Within HSE06, a carbon–gallium defect pair (C_{O}–Ga_{Al}) in sapphire (Al2O3) (charge -1, spin 1/2, about C1 symmetry, nucleus: Ga with 1 C at 1.86 Å and 5 O at 1.92 to 2.20 Å, part of the defect, 1.86 Å from the atom with the most spin) is found to have a ⁶⁹Ga quadrupole coupling constant of -58.8 MHz, an EFG asymmetry parameter η of 0.36, a Voronoi spin population of the atom of 0.016 electrons, a s contribution to the site's PAW-sphere spin magnetisation of -0.005 electrons, a p contribution to the site's PAW-sphere spin magnetisation of 0.002 electrons and a N_d↑ − N_d↓ in the atom's PAW sphere of 0.012 electrons.

Within r2SCAN, S_Zn at the Zn core of the 30° Shockley partial dislocation in ZnS [#216] (Burgers vector 1/6⟨112⟩, line along ⟨110⟩, glide plane (111), core structure: glide set, unreconstructed, one defect per 15.2 Å of line) (remark: this method missed its lab check in Si; includes the potential of a charged line, which depends on the cell) is found to have a binding energy to the dislocation (positive = attractive) at a Fermi level 0.99 eV above the VBM of 1.98 eV and a binding energy to the dislocation (positive = attractive) at a Fermi level 1.88 eV above the VBM of 3.32 eV.

the reaction TiCpCl3* + H* → TiCl3* + CpH* on Al-terminated γ-TiAl(110) precovered with 6.6 H per nm² (slab cell with a surface area of 1.37 nm²) was studied in rev-vdW-DF2 (remark: this method missed its lab check on clean surfaces' barriers; the layer rearranges into a lower form than its reference; the clean surface's value is doubtful; it binds differently on the clean surface), where its coverage-induced shift of the transition-state energy from its clean-surface value, both relative to the gas phase equals 0.01 eV.

Within r2SCAN on HSE06 geometries, Cu on La's site in hexagonal La2O3 [P-3m1] (charge +1, spin 1/2, about C1 symmetry, nucleus: La with 7 O at 2.26 to 2.80 Å, 2.75 Å from the atom with the most spin) (remark: a lower, rearranged state exists; the isotropic part lacks core polarization) is found to have a ¹³⁹La isotropic hyperfine coupling constant of -16.0 MHz and an anisotropic HF constant b of ¹³⁹La (defined by A∥ = a + 2b) of -1.65 MHz.

gaseous CoCp(NMe3)⁻ (in loosely held pieces, anion of: (cyclopentadienyl)(trimethylamine)cobalt) was studied in ωB97M-V//ωB97X-D3(BJ) (remark: the ion is at best metastable), where its ground-state spin multiplicity (2S + 1) equals 4.

Within r2SCAN+rVV10, monolayer SnSiSeTe in the SnS structure (Si, Te above, Sn, Se below) (relaxed from a polar initial structure) (remark: not checked against measurements; another form is lower than the polar one) is found to have a minus the ionisation energy measured to the vacuum above, at 0.80 of the way from Γ to X of -4.393 eV and a conduction band minimum relative to the vacuum above (at 0.11 of the way from Y to S) of -3.810 eV.

Within RPBE//rev-vdW-DF2, the reaction CH3CH(CH3)OH* → CH3CH(CH3)O* + H* on Ru(0001) precovered with 1.3 DMPD per nm² (1.59 nm² cell, dmpd: 2,4-dimethylpentadienyl) (remark: the clean surface's cell may differ in width) is found to have a coverage-induced shift of the transition-state energy from its clean-surface value, both relative to the gas phase of 0.04 eV.

Within RPBE//rev-vdW-DF2, the reaction Ni(iPr-dad)2(g) + Al(C2H5)3(g) → NiAl(s) + 2 iPr-dad(g) + 3/2 C2H4(g) + 3/2 C2H6(g) (iPr-dad: 1,4-diisopropyl-1,4-diazabutadiene) (remark: this method missed its lab check, putting depositions too far uphill) is found to have a reaction energy (electronic) of -1.66 eV, a Gibbs free energy of reaction at 200 °C and 1 bar partial pressure of each gas of -4.02 eV, a Gibbs free energy of reaction at 300 °C and 1 bar partial pressure of each gas of -4.48 eV and a Gibbs free energy of reaction at 400 °C and 1 bar partial pressure of each gas of -4.93 eV.

Within HSE06 on r2SCAN geometries, a Zn atom (bonded to 4 O at 1.95 to 2.00 Å) (the higher in coupling of 2 such) in amorphous InZnO_x (In/Zn = 1/1) (undefected host, quenched structure no. 7) (remark: such values missed their lab check; a learned potential made the glass) is found to have a ⁶⁷Zn NMR quadrupolar coupling parameter C_Q of 17.4 MHz.

Within HISS, interstitial O near the interface of amorphous HfO2 on amorphous In2O3 (2.4 Å into the amorphous HfO2 from interface 1, bonded to 1 Hf + 2 O at charge +2, bonded to 2 Hf + 2 In at charge -2) (remark: one site in one model; the defect moves or rebonds away from this site; the same calculation in HSE06 missed its lab check) is found to have a (+1/0) charge transition level above the a-In2O3 VBM of 1.09 eV and a (0/-2) charge transition level above the a-In2O3 VBM of 1.99 eV.

Within r2SCAN, antimony incorporated on the copper sublattice (Sb_{Cu}) in CuAl2 [#140] (remark: not checked against measurements) is found to have a solution energy of Sb relative to bulk Sb and bulk Cu of 2.57 eV.

A nitrogen–scandium defect pair (N_{O}–Sc_{Hf}) in baddeleyite-type HfO2 (charge -1, spin 1/2, on the O site with 4 Hf at a mean 2.20 Å, about C1 symmetry, nucleus: Sc with 6 O at 2.02 to 2.24 Å and 1 N at 2.53 Å, part of the defect, 2.53 Å from the atom with the most spin) was studied in r2SCAN on HSE06 geometries (remark: not checked against measurements; this charge is never the stable one), where its nuclear quadrupole coupling constant of ⁴⁵Sc equals -12.2 MHz.

Within RPBE//rev-vdW-DF2, chd* → cyclo[CH2CHCHCHCHCH]* + H* on the (111) facet of Ir precovered with 5.8 CO per square nanometre (1.03 nm² cell, chd: 1,3-cyclohexadiene) (remark: the layer rearranges into a higher form than its reference, and a lower one may exist) is found to have a coverage-induced shift of the transition-state energy from its clean-surface value, both relative to the gas phase of 1.54 eV.

A hafnium–magnesium defect pair (Hf_{Si}–Mg_{Si}) in beta-Si3N4 (q = -1, S = 1/2, approximate Cs symmetry) was studied in PBEsol on HSE06 geometries, where its net unpaired spin on all hafnium atoms combined equals 0.00 electrons, its net unpaired spin on all magnesium atoms combined equals 0.00 electrons, its net unpaired spin on all nitrogen atoms combined equals 0.98 electrons and its net unpaired spin on all silicon atoms combined equals 0.02 electrons.

An O atom (bonded to 3 In at 2.11 to 2.19 Å) (the higher in coupling of 2 such) in amorphous-phase In2O3 (undefected host, quenched structure no. 7) was studied in HSE06 on r2SCAN geometries (remark: such values missed their lab check; a learned potential made the glass), where its ¹⁷O quadrupolar coupling constant C_Q equals 4.97 MHz.

an added oxygen atom in amorphous ZrB2 (single cell, highest saddle of the easiest percolating path, neighbours B 1.43, Zr 2.06, Zr 2.08 Å, no ZPE) was studied in PBEsol on rescaled r2SCAN geometries (remark: not checked against measurements; for H in metallic glasses such barriers are mostly above the measured ones; a learned potential made the glass), where its per-atom permeation barrier with respect to gaseous triplet O2 equals -1.58 eV and its diffusion activation energy E_D equals 2.44 eV.

Within HSE06, an O vacancy with extra N near the Si(001)/SiO2 interface, model 3 (1.8 Å into the a-SiO2 from interface 1) (remark: one site in one model; includes a wider rearrangement of the stack; the defect moves or rebonds away from this site; its depth differs with its charge; this method missed its lab check) is found to have a defect level (+1/0) above E_V of silicon of 0.49 eV and a defect level (0/-1) above E_V of silicon of 1.08 eV.

An indium–indium defect pair (In_{Sn}–In_{Sn}) in rutile SnO2 (charge +1, spin 3/2, about C1 symmetry, nucleus: In with 6 O at 2.06 to 2.29 Å, part of the defect, 2.22 Å from the atom with the most spin) was studied in DD-PBE0 on HSE06 geometries (remark: a lower, rearranged state exists; a state with opposed spins is lower; the ground state is unsure), where its C_Q(¹¹⁵In) equals 162 MHz and its Voronoi spin population of the atom equals -0.008 electrons.

the pre-reaction complex of the gas-phase protolysis AlH(CH3)Cl + HCl → AlHCl2 + CH4 (singlet state) was studied in r2SCAN-D4//ωB97X-D3(BJ) (remark: not checked against measurements), where its relative enthalpy at 298 K (vs. separated reactants) equals -29.6 kJ mol⁻¹.

Within r2SCAN, an In atom (bonded to 5 O; to 6 O without the defect; 1.88 Å from the defect) at an O vacancy (charge 0; the missing O was bonded to 3 In; nearest metals In at 1.8 Å, In at 1.9 Å, In at 2.2 Å, Zn at 3.4 Å and Zn at 3.5 Å) in amorphous InZnO_x (In/Zn = 5/1) (remark: not checked against measurements; a learned potential made the glass; it may ionize in a larger cell; includes a lasting rearrangement of the glass; with the core hole its sign may differ) is found to have an initial-state In 1s core-level binding energy shift relative to the In average in the defect-free film of 0.00 eV and an initial-state chemical shift of the In 1s XPS binding energy from the same atom's defect-free value of 0.64 eV.

Within r2SCAN+rVV10, H adsorbed on clean NbN(100), coverage 7.7 nm⁻² (0.78 nm² slab cell) (remark: a rebuilt layer, which a real surface needn't reach) is found to have a WF of 3.00 eV and a shift in work function (ΔΦ) caused by the surface modification of -0.18 eV.

Within vdW-DF2, Mo(CO)6 adsorbed on bare Ta(110) (coverage 0.81 per nm², intact) is found to have a shortest bond from adsorbate Mo to surface Ta of 2.86 Å.

Within r2SCAN-D4//rev-vdW-DF2, gaseous BaC18H38N8 in the saturated vapor over solid Ba2(C9H19N4)4 (C9H19N4 has SMILES CC(=CC(C)=NN(C)C)[N-]N(C)C) (molecular crystal, space group P-1, 1 formula unit per primitive cell) (remark: the same calculation in rev-vdW-DF2 missed its lab check on differences between like compounds; melting and decomposition are ignored; this method overstates metal-organics' vapor pressures, on average over tenfold; a very soft mode may overstate the entropy and pressure) is found to have a mole fraction at T(P_vap = 1 Torr) of 1.

Within ωB97X-D3(BJ), the TS of the protolysis MoBr4(g) + HN(CH3)2(g) → Mo(N(CH3)2)Br3(g) + HBr(g) (triplet PES) is found to have an imaginary frequency magnitude of 680 1/cm, a Hirshfeld charge of the first reactant fragment of -0.17 e and an α minus β electron population on the first reactant's atoms of 1.92.

Within r2SCAN-D4//ωB97X-D3(BJ), the gas-phase proton-transfer reaction Al(CH3)2Cl + CH3SH → Al(CH3S)(CH3)Cl + CH4 is found to have a Δ_rH(298 K) of -109.2 kJ mol⁻¹.

Within r2SCAN, a Zn atom (bonded to 4 O; 3.45 Å from the defect) at an O vacancy holding two H (charge 0; as two H on metals; the missing O was bonded to 1 In, 1 Ga and 1 Zn; nearest metals Ga at 1.7 Å, Zn at 2.0 Å, In at 2.6 Å, Zn at 3.0 Å and In at 3.6 Å) in amorphous InGaZnO4 of low density (5.24 g/cm³) (remark: such values missed their lab check; a learned potential made the glass; includes a lasting rearrangement of the glass) is found to have a ⁶⁷Zn NMR quadrupolar coupling parameter C_Q of 28.7 MHz and an EFG asymmetry parameter η of 0.70.

an O vacancy near the interface of a HfO2 and SiO2 bilayer on Si(110), HfO2 outermost (in a-SiO2, 1.2 Å from the Si(110)/SiO2 interface (top Si face, interface 1), site bonded to 2 Si) was studied in TASK (remark: one site in one model; one charge is only metastable; the defect moves or rebonds away from this site; the same calculation in HSE06 missed its lab check), where its defect level (+2/0) above E_V of silicon equals -0.76 eV and its defect level (0/-1) above E_V of silicon equals 1.22 eV.

Within r2SCAN+rVV10, the RuCp2 + clean InAs(110) adsorption system (molecular adsorbate, areal density 0.64 nm⁻²) (remark: this method missed its lab check) is found to have an energy of adsorption, negative when adsorption is favorable of -0.76 eV.

Within ωB97M-V/C-PCM//B3LYP-D4, hydrolysis of the Si–O bond in SiF3-OTi(OH)3 (titanium silicate cluster model) by water in aqueous solution (associative route in pure H₂O, 3 explicit waters in addition to the reactants) (remark: this method missed its lab check; includes the metal's uptake of water; the metal may hold too few waters; forms with a further bridge, which can be much lower, were left out) is found to have a Gibbs free energy of the reactant complex relative to the separated reactants at 25 °C of -9.8 kJ mol⁻¹, a ΔG‡(TS1) vs. separated reactants (Si–O formation + H transfer, 25 °C) of 33.2 kJ mol⁻¹, a ΔG of the first intermediate (adduct) vs. separated reactants at 25 °C of -9.3 kJ mol⁻¹, a ΔG‡(TS2, H transfer) measured from the separated reactants at 25 °C of 41.9 kJ mol⁻¹, a relative Gibbs energy of the adduct INT2 (25 °C, separated reactants as zero) of 21.7 kJ mol⁻¹ and a product-complex free energy at 25 °C, referenced to the free reactants of 0.4 kJ mol⁻¹.

diffusion of the pair of substitutional P and a vacancy on Si sites along the coincidence interface of C54 TiSi2(001) with Si-terminated 3C-SiC(111) (3:7 surface cell match, 10.7° rotation, SiC strained by 1.6% and 1%, a < b < c setting) was studied in RPBE (remark: the same calculation in r2SCAN missed its lab check; an idealized interface), where its point-defect segregation energy from bulk TiSi2 (negative if exothermic) equals -1.97 eV.

The reaction O-Fe(iPr-amd)* + H2O → O-Fe(OH)* + HiPr-amd (co-reactant's ligand exchange; following O-H* + Fe(iPr-amd)2 → O-Fe(iPr-amd)* + HiPr-amd; the grafted Fe is bonded to one O and one OH of the surface; iPr-amd = N,N'-diisopropylacetamidinato) on α-cristobalite SiO2(101) with single silanols (one OH per surface Si) at 4.9 per nm² (in-plane supercell area 1.63 nm²) was studied in r2SCAN+rVV10, where its product-state bond length of the newly formed Fe–O bond equals 1.79 Å.

(110)-oriented RuAl with Al(CH3CH(CH2)CH3)2Cl adsorbed on its Al/Ru-terminated surface was studied in r2SCAN+rVV10//rev-vdW-DF2 (remark: the same calculation in rev-vdW-DF2 missed its lab check on binding energies; the slab's lower magnetic state isn't used), where its harmonic-oscillator adsorption free energy at 10 Pa, 200 °C equals -1.46 eV, its harmonic-oscillator adsorption free energy at 10 Pa, 300 °C equals -1.14 eV and its harmonic-oscillator adsorption free energy at 10 Pa, 400 °C equals -0.82 eV.